Calculated properties

[r2SCAN] monoclinic Nb₄Ru₅Co (010) surface (C2/m, no. 12), film thickness 8.4 Å: work function = 4.54 eV
[r2SCAN+SOC] tetragonal Ru₃PtGeSi₃ (110) surface (P4mm, no. 99), film thickness 10.6 Å: work function = 4.85 eV
[r2SCAN+SOC] tetragonal LaScZn₂ (110) surface (P4/mmm, no. 123), film thickness 9.7 Å: work function = 3.31 eV
[PBEsol] Heusler ScAu₂Al (110) surface, film thickness 6.9 Å: work function = 4.08 eV
[r2SCAN+D3(BJ)] orthorhombic TiPdSi (001) surface (Pnma, no. 62), film thickness 14.7 Å: work function = 3.95 eV
[HISS] Ir2Pt (P-3m1), (0001) surface, 20.0 Å film: work function = 5.54 eV
[HSE06] monoclinic Fe₂Ir (001) surface (C2/m, no. 12), film thickness 5.8 Å: work function = 4.59 eV
[HSE06] tetragonal Y₅Sn₃ (101) surface (I4/mcm, no. 140), film thickness 13.5 Å: work function = 3.35 eV
[PBEsol] hexagonal Y₃PdAl₃Si₂ (101̄0) surface (P6̄2m, no. 189), film thickness 5.9 Å: work function = 3.21 eV
[HSE06] cubic MoCr (110) surface (Pm3̄m, no. 221), film thickness 10.5 Å: work function = 4.73 eV
[r2SCAN+D3(BJ)] Mo3Zn2N (P4132), (001) surface, 8.4 Å film: work function = 4.31 eV
[r2SCAN] tetragonal WMnNi₂ (100) surface (I4/mmm, no. 139), film thickness 3.5 Å: work function = 4.56 eV